Calculated properties

ordered Mg<sub>0.2</sub>Hg<sub>0.8</sub>S<sub>0.2</sub>Se<sub>0.2</sub>Te<sub>0.6</sub> (space group Cm, no. 8)
functional: DFT (PBEsol)
ΔE<sub>f</sub>: -0.35 eV/atom

SnGaAlI<sub>6</sub> (space group R3, no. 146)
functional: rVV10
ΔE<sub>f</sub>: -0.88 eV/atom

Ga<sub>2</sub>La<sub>4</sub>O (space group I4/mmm, no. 139)
functional: DFT-LDA
remark: doubtful: it includes the strain energy of another functional's geometry
ΔE<sub>f</sub>: -1.14 eV/atom

Sn<sub>3</sub>InRh<sub>2</sub> (space group Fmm2, no. 42)
functional: WC
remark: doubtful: it includes the strain energy of another functional's geometry
ΔE<sub>f</sub>: -0.43 eV/atom

Bi<sub>2</sub>CeLi<sub>3</sub> (space group P-3m1, no. 164)
functional: DFT (PBEsol)
ΔE<sub>f</sub>: -0.65 eV/atom

PdBaSi<sub>2</sub> (space group R-3m, no. 166)
functional: r2SCAN meta-GGA
ΔE<sub>f</sub>: -0.62 eV/atom

PdRaBr<sub>6</sub> (space group R-3m, no. 166)
functional: PET-MAD-S 1.6 (machine-learned potential)
ΔE<sub>f</sub>: -1.26 eV/atom

ordered AlAs<sub>0.4</sub>P<sub>0.6</sub> (space group R3m, no. 160)
functional: optB88-vdW
remark: doubtful: it includes the strain energy of another functional's geometry
ΔE<sub>f</sub>: -0.67 eV/atom

CdNaP (space group P4/nmm, no. 129)
functional: DFT-LDA
ΔE<sub>f</sub>: -0.31 eV/atom

Rb4H2O2BrCl (space group Pm)
functional: r2SCAN+D3(BJ)-ATM
ΔE<sub>f</sub>: -1.75 eV/atom

Sn<sub>4</sub>N (space group Cmmm, no. 65)
functional: DFT-LDA
ΔE<sub>f</sub>: 0.22 eV/atom

AgZn<sub>3</sub>Ba<sub>4</sub>Ge<sub>4</sub> (space group I-42m, no. 121)
functional: MS2
remark: doubtful: it includes the strain energy of another functional's geometry
ΔE<sub>f</sub>: -0.47 eV/atom